First-principles data

We ran PBEsol on P substituting for Sn in antiperovskite Ca3SnO (Pm-3m) (1 in 8) (remark: doubtful) and found that its net spin moment of the cell is 0.244 μB and its largest spin moment on one atom is 0.005 μB.
We ran r2SCAN on a neutral hydrogen interstitial in BiGaCsH (P3m1) (simulation box of 36 atoms) (remark: doubtful) and found that its net spin moment of the cell is 0.250 μB and its largest spin moment on one atom is 0.053 μB.
When a Zn3PdY3Si2(10-10) slab (P-62m) (slab thickness = 5.9 Å) is calculated with LDA, the work function is 3.35 eV.
When Y4CaSrO8 (Amm2) is calculated with LDA (remark: doubtful: it includes the strain energy of another functional's geometry), the energy of formation is -3.69 eV per atom.
We ran r2SCAN on a neutral vacancy on the germanium sublattice (site 4 of 7) in Ge7SSe2Te4 (Cm) (simulation box of 42 atoms) and found that its mean outward shift of the defect site's first shell of neighbours is 0.062 Å and its largest shift of a host atom is 0.559 Å.
When FeCo6Pd (P3m1) is calculated with r2SCAN, the density of states within about 0.2 eV of the Fermi level is 0.581 states/eV per atom, the spin polarisation near the Fermi level is -54.22 % and the largest spin moment on one atom is 2.890 μB.
When PtAuGa2 (Pmc21) is calculated with HSE06, the theoretical band gap is 0.00 eV.
We ran PET-OMAD-S (machine-learned potential) on Rh5Lu2B4 (Fmmm) and found that its shear modulus (Hill average) is 75.18 GPa, its Young's modulus (Hill average) is 198.5 GPa, its highest zone-centre vibration of the computed cell is 768.0 cm⁻¹, its Poisson's ratio (Hill average) is 0.320, its longitudinal speed of sound in a polycrystal is 5.189 km/s and its transverse speed of sound in a polycrystal is 2.667 km/s.